Simulation summary

* CsVTeO6 (Ima2, No. 46): DFT-r2SCAN formation energy -1.9 eV per atom
* Cs2NaYH6 (Fm-3m, No. 225): DFT-r2SCAN magnetic moment 0.0 μB per atom